Computed values

| Crystal | Case | Theory | Remark | Result |
|---|---|---|---|---|
| GaN(0001) with 75% of the surface Ga atoms terminated by OH and 25% by H2O, after adsorption of 5.7 HF/nm² | removal of one surface atom as GaF3(g), periodic surface cell, 1.05 nm² in area | RPBE//r2SCAN+rVV10 | not checked against measurements; a rebuilt layer, which a real surface needn't reach; an upper bound; the polar slab has an unscreened field; the starting surface has a lower form | E_removal (easiest site found, any ligands from the surface) 1.83 eV |
| alpha-alumina | carbon at the oxygen position, charge +1, spin 1/2, about C1 symmetry, nucleus: O with 4 Al at 1.83 to 1.99 Å, 2.51 Å from the atom with the most spin | DD-PBE0 on HSE06 geometries | this charge is never the stable one | isotropic ¹⁷O hyperfine constant A_iso -23.2 MHz; ¹⁷O axial hyperfine parameter b with A∥ = a + 2b -9.73 MHz; electric quadrupole interaction constant eQV_zz/h of O-17 2.55 MHz; atomic spin population (Voronoi partitioning) 0.056 electrons |
| an antiparallel bilayer of PtSe2 sliding from AbC AcB to AbC BaC stacking | at +2% biaxial strain, sites lettered from the bottom, anions in capitals | optB86b-vdW | not checked against measurements | lattice constant (fixed at the monolayer value under this strain) 3.784 Å; electrostatic potential step change (top − bottom, in vacuum) -167.6 mV; half the magnitude of the change in 2D out-of-plane polarization on switching 0.742 pC/m; 2D elastic stiffness c11 (single layer) 68.5 N/m; 2D elastic stiffness c12 (single layer) 15.6 N/m |
| gas-phase elimination of an atomic hydrogen anion from ReH4⁻ to leave ReH3 | - | ωB97M-V//ωB97X-D3(BJ) | not checked against measurements; a ground state's spin is unsure | energy of dissociation at 0 K 3.58 eV |
| the reaction Mo(Cp)* → Mo(cyclo[CCHCHCHCH])* + H* on Mo(110) | - | r2SCAN+rVV10//rev-vdW-DF2 | the same calculation in rev-vdW-DF2 missed its lab check; the barrier may be too low, as DFT didn't follow the whole path | activation energy from the adsorbed reactant 0.75 eV |
| chlorine-passivated (2×1) reconstruction of the germanium (001) surface, outside the reaction site | reaction SiH4(g) → SiH3* + H* (dissociative adsorption) at the two atoms of one dimer (bare Ge and bare Ge), slab model with a 2.56 nm² lateral cell | rev-vdW-DF2//r2SCAN+rVV10 | r2SCAN+rVV10 missed its lab check on barriers; the adsorbed state is at another site | activation energy with respect to the adsorbed reactant 0.85 eV; E_a,overall (largest energy increase from any state to a later one) 0.85 eV |
| amorphous In-Zn oxide (In:Zn = 1:3) | Zn atom (neighbours O at 1.97, 1.99, 2.00 and 2.05 Å; nearest metal Zn at 2.96 Å; 3.71 Å from the defect) at an O vacancy (charge +2; the missing O was bonded to 3 In and 1 Zn; nearest metals Zn at 1.7 Å, In at 2.6 Å, In at 2.7 Å, In at 2.8 Å and Zn at 3.2 Å) | LAK on r2SCAN geometries | such values missed their lab check; a learned potential made the glass; includes a lasting rearrangement of the glass | ⁶⁷Zn quadrupolar coupling constant C_Q -18.6 MHz; asymmetry parameter of the nuclear quadrupole interaction 0.76 |
| amorphous In-Ga-Zn oxide (In:Ga:Zn = 5:1:3) | O atom (bonded to 3 In; 2.65 Å from the defect) at an O vacancy (charge +2; the missing O was bonded to 1 Ga and 2 Zn; nearest metals Zn at 2.4 Å, Zn at 2.5 Å, Ga at 2.7 Å, In at 2.9 Å and Ga at 3.4 Å) | r2SCAN meta-GGA | not checked against measurements; a learned potential made the glass; without the cell's charged background, about 0.2 eV higher per unit of positive charge; with the core hole its sign may differ | initial-state oxygen 1s core-electron binding energy minus its mean value in the film without defects 0.03 eV; defect-induced initial-state shift in the O 1s binding energy of the same atom 0.19 eV |